Calculated properties

r²SCAN run on Zr6Tb6N11 (space group C2/m, No. 12) finished: shear modulus of elasticity = 131 GPa, Young's modulus of elasticity = 321 GPa